Computed values

- YHg3 (P63/mmc): r2SCAN bandwidth of hyperbolic dispersion 0.00 eV, average interband ε₂ between 800 and 2500 nm 49
- La2PdPt2Sn3Y (Amm2): r2SCAN average volume per atom 23.2 Å3/atom
- Fe4NbRh (F-43m): r2SCAN NN Fe–Fe separation 2.40 Å, nearest-neighbour Fe–Rh distance 2.82 Å, nearest-neighbour Nb–Fe distance 2.82 Å
- CuNiI4 (C2): r2SCAN+U+rVV10 electric field gradient Vzz at Cu -1.06 ×10²¹ V/m², quadrupole asymmetry parameter for copper 0.33, Cu quadrupolar coupling magnitude 5.63 MHz, highest nuclear quadrupole resonance frequency of copper 2.87 MHz, electric field gradient Vzz at Ni 5.33 ×10²¹ V/m², quadrupole asymmetry parameter for nickel 0.65